DFT results

α-cristobalite SiO2(101) with 4.9 OCH3 per nm², reaction OMe* + MoCl5 → Cl* + MoCl4(OMe), 1.63 nm² cell by rev-vdW-DF2//r²SCAN+rVV10 (remark: not checked against measurements) → energy of the adsorbed products relative to the separated reactants -0.56 eV, net reaction energy with reactants and products at infinite separation 0.01 eV, energy cost of desorbing the volatile by-product 0.58 eV
TiN (100), bare, reaction MoO2Cl2 → MoO2Cl2* (between the inhibitors) at a full inhibitor layer of butanoic acid (bound by nPrCOOH → C4H7O2* + ½ H2; 5.6 per nm²), less one molecule per cell,, 1.78 nm² cell by rev-vdW-DF2//r²SCAN+rVV10 (remark: not checked against measurements) → energy of the adsorbed products relative to the separated reactants -1.65 eV